We ran r2SCAN on a neutral vacancy on the oxygen sublattice (V(O)) in Zn2SiO4-II (O-rich) and found that its formation energy is 5.37 eV.
When a dilute W solute in Hf2PdSb3 in P-4m2 is calculated with r2SCAN (remark: it replaces Hf), the heat of solution at saturation is 1.49 eV and the change of volume is -9.2 Å³ per solute atom.